Calculated properties

1. wurtz-stannite Cu2ZnSiS4, (001) biaxial strain, ε∥ = +1.5%, ε⊥ = 0: r²SCAN calculated smallest direct gap 1.629 eV; vs experimental value: unstrained Cu2ZnSiS4 (wurtz-stannite, Pmn21): smallest direct gap = 3.32 eV (300 K)
2. rhombohedral CaMgPH (space group R-3m): AM05 calculated smallest direct gap 2.244 eV
3. SrPtH2 (space group R-3m): r²SCAN formation energy -0.68 eV/atom
4. tetragonal ZnInAl (space group P4/nmm): HSE elastic constant C33 98.45 GPa, elastic constant C44 17.19 GPa, Poisson's ratio (Hill average) 0.351, longitudinal speed of sound in a polycrystal 3.525 km/s, transverse speed of sound in a polycrystal 1.687 km/s, elastic Debye temperature 208.7 K
5. orthorhombic SrAuP (space group Cmcm): CAM-B3LYP volume 23.4 Å³/atom
6. tetragonal LaAgSi (space group I41md): r2SCAN+SOC density of states within about 0.2 eV of the Fermi level 0.649 states/eV per atom
7. triclinic GaPS2TeSe (space group P1): SCAN+rVV10 formation energy -0.34 eV/atom
8. tetragonal Ca2CdWO6 (space group I4/m), 6 GPa: LDA volume 12.0 Å³/atom